{"compound": "monoclinic RbK2Cu2Cl6 (rubidium potassium copper chloride)", "space_group": "#12", "method": "r2SCAN+rVV10", "net magnetization [T]": 0.037, "spin polarization ratio at the Fermi level [%]": -100}
{"compound": "trigonal NaSrScF6 (sodium strontium scandium fluoride)", "space_group": "#163", "method": "r²SCAN", "formation energy from the elements [eV atom⁻¹]": -3.96}